First-principles data

[DFT-HSE06] O vacancy decorated with 2 F near the interface of amorphous HfO2 on amorphous SiO2 (model no. 2), distance from interface 1 into the amorphous HfO2: 0.3 Å (remark: one site in one model; not checked against measurements): binding energy (positive if bound) relative to 2 free F atoms (charge 0 before and after) = 10.93 eV, binding energy (positive if bound) relative to 2 free F atoms (Fermi level at the CBM of amorphous HfO2) = 10.93 eV